Simulation summary

Formula; Symmetry; Method; Result
Y6RhAg5; Cmmm; r2SCAN; D(EF) 0.63 per eV per atom
SrNiGa; P4/nmm; r2SCAN; D(EF) 0.72 per eV per atom
CuC10N2H6Br6; P-1; r2SCAN+rVV10; calculated band gap 1.23 eV
Ba2Y3S6; C2/m; r2SCAN+rVV10; "real part ε1 of the complex permittivity for 633 nm light 3.7; imaginary part of the relative permittivity at 633 nm 0.46"
Y5MgAu6; Immm; r2SCAN; heat of formation -0.86 eV per atom
La2CoCu; P4/mmm; r2SCAN; "number of electrons in occupied 5d states per La atom 2.4; occupied La 5d band centre relative to EF -1.96 eV; number of electrons in occupied 4f states per La atom 0.2; occupied La 4f band centre relative to EF -1.40 eV; number of electrons in occupied 3d states per Co atom 7.8; occupied Co 3d band centre relative to EF -1.98 eV"
Fe8Ge2B3; Pmmn; r2SCAN; "elastic constant C11 291 GPa; elastic constant C12 138 GPa; elastic constant C13 119 GPa; elastic constant C22 358 GPa; elastic constant C23 125 GPa; elastic constant C33 274 GPa"
ZrMn4Si2; P42/mnm; r2SCAN; "Im ε_inter at ħω = 0.5 eV 66; Im ε_inter at ħω = 0.75 eV 44; Im ε_inter at ħω = 1 eV 36; Im ε_inter at ħω = 1.25 eV 31; Im ε_inter at ħω = 1.5 eV 26; Im ε_inter at ħω = 2 eV 20"
SrPd; P63/mmc; r2SCAN; "number of electrons in occupied 4d states per Pd atom 9.7; occupied Pd 4d band centre relative to EF -2.75 eV"
ScCo4Cu; F-43m; r2SCAN; "EFG Vzz (Sc) 0.00 ×10²¹ V/m²; EFG Vzz (Co) -3.87 ×10²¹ V/m²; electric field gradient asymmetry η at the cobalt nucleus 0.00; unsigned quadrupole coupling constant (QCC) of Co 39.3 MHz; position of the highest-frequency peak in the cobalt NQR spectrum 8.43 MHz; EFG Vzz (Cu) 0.00 ×10²¹ V/m²"
LaNi4Ga; Cmmm; r2SCAN; "volume-specific absorption cross-section σ_abs/V of a small sphere in H₂O (400–700 nm) 19 μm²/μm³; volume-specific absorption cross-section σ_abs/V of a small sphere in H₂O (700–1350 nm) 4.1 μm²/μm³"
TmRh2Ge2; I4/mmm; r2SCAN; "Im ε_inter at ħω = 0.5 eV 47; Im ε_inter at ħω = 0.75 eV 39; Im ε_inter at ħω = 1 eV 30; Im ε_inter at ħω = 1.25 eV 24; Im ε_inter at ħω = 1.5 eV 20; Im ε_inter at ħω = 2 eV 16"
C10H21NO3; P21; r2SCAN+rVV10; electron band mass 2.10 m₀
V4Co2Ir3; C2/m; r2SCAN; heat of formation -0.32 eV per atom
CaSiN2; Pna21; r2SCAN; energy spacing of the two uppermost valence bands 0.32 eV
Na3Ce2ZrSe6; C2/m; r2SCAN+rVV10; "number of electrons in occupied 5d states per Ce atom 1.8; number of electrons in occupied 4f states per Ce atom 1.3; mean energy of the filled cerium 4f states measured from the valence band edge -0.53 eV; number of electrons in occupied 4d states per Zr atom 2.7; number of electrons in occupied 4p states per Se atom 4.8; mean energy of the filled selenium 4p states measured from the valence band edge -3.45 eV"